Calculated properties

With r²SCAN+rVV10, we obtain for the band of the antisymmetric Si-O stretch of O bonded to two Si (one mode per cell) at the reacting site after the step O-H* + Si(nPr)(OMe)3 → O-Si(nPr)(OMe)2* + MeOH on amorphous SiO2 with 4.1 OH per nm² (1.5 nm² cell) (remark: one small patch, and a learned potential made the glass; the product may have lower forms) an average length of the stretching bonds of 1.612 Å, an axial component of the bond's Cartesian interatomic force constant of 26.8 eV/Å² and a relative weight of the specified vibration in the band of 71 %.

Calculations on the band of the Si-H stretch of SiH bonded to three Si (one mode per cell) at the reacting site after the step O-H* + HfCl4 → O-HfCl3* + HCl on OH/H-terminated Si(100)-(2×1) (one of each per dimer, all OH on the same side of the dimer row) (cell covering 1.2 square nanometres) with PBEsol (remark: the product may have lower forms) yield an average length of the stretching bonds of 1.504 Å.